Computed values

Crystal; Symmetry; Case; Theory; Remark; Result
Sc3Zn9Al2; C2/m; -; DFT-HSE06; -; electronic density of states near the Fermi level (within about 0.4 eV) 0.343 states/eV per atom
LaCu7O12; Im-3; neutral Cu vacancy (6-fold site), 40-atom cell, from the pure elements; DFT-r2SCAN; -; formation energy 4.03 eV
hexagonal Sc₃ZnAl₃Si₂; #189; (101̄0) face, 5.8 Å thick film; HISS; doubtful: it includes the strain energy of another functional's geometry; γ_surf 1.33 J m-2
LaCoPdSb2; P4/nmm; (110) surface, 9.0 Å film; SCAN+rVV10; -; electronic density of states near the Fermi level (within about 0.2 eV) 0.618 states/eV per atom
hexagonal HfTiPd₄Al₂; #187; point defect Si(Al), sublattice concentration 1/8; DFT-r2SCAN; -; electronic density of states near the Fermi level (within about 0.4 eV) 0.525 states/eV per atom
cubic Sr₂Ca₆Ir; #225; (111) face, 6.5 Å thick film; r²SCAN+SOC; doubtful; electronic density of states near the Fermi level (within about 0.2 eV) 0.869 states/eV per atom
tetragonal Ti₂NbCN₂; #107; (100) face, 9.1 Å thick film; DFT-PBEsol; -; γ_surf 3.13 J m-2
rhombohedral Zr₃NbTe₈; #166; two-dimensional crystal, layer count 1; r²SCAN+D3(BJ); -; enthalpy of formation -0.79 eV atom⁻¹
Ca2Pt2In3Sn; Cm; Zn substituting for In (next to 5 Ca, 3 In, 3 Pt and 1 Sn), 16.7% Zn; HSE12s; -; electronic density of states near the Fermi level (within about 0.4 eV) 0.322 states/eV per atom
monoclinic Mg₂Ga₃AlO₈; #12; neutral point defect Va(O) (next to 1 Al, 1 Ga and 2 Mg), 28-atom simulation cell; HISS; -; "calculated largest spacing between adjacent energy levels near the Fermi level 3.544 eV; calculated energy separation between the highest filled and lowest empty states 3.544 eV"
monoclinic SrTa₂V₂O₁₁; #8; point defect Re(Ta) (site 2 of 2), sublattice concentration 1/4; DFT-PBEsol; -; substitution energy E_sub 5.26 eV
hexagonal Ti₆NiAl₂; #189; neutral point defect Va(Ti) (14-fold site), 27-atom host supercell, chemical potentials taken from the elemental phases; PET-OMat-S (machine-learned potential); -; formation energy 2.42 eV
monoclinic Ag₄CdGe₂S₇; #9; -; GW (G0W0@r²SCAN); -; "calculated largest spacing between adjacent energy levels near the Fermi level 1.823 eV; calculated energy separation between the highest filled and lowest empty states 1.823 eV"
tetragonal Fe₃Al₄; #139; (100) face, 7.4 Å thick film; HISS; doubtful: the cells may be in different spin or electronic states, so their differences needn't come from the stated change; electron work function 3.95 eV
tetragonal Ir₃Ni; #139; (100) face, 5.6 Å thick film; DFT-PBEsol; -; electronic density of states near the Fermi level (within about 0.2 eV) 1.469 states/eV per atom
cubic UTl₃; #221; point defect La(U), sublattice concentration 1/8; DFT-r2SCAN; -; "electronic density of states near the Fermi level (within about 0.4 eV) 0.553 states/eV per atom; spin polarization near E_F 3.62 %; net spin magnetic moment per cell 2.374 μ_B; largest atomic spin magnetic moment 2.694 μ_B"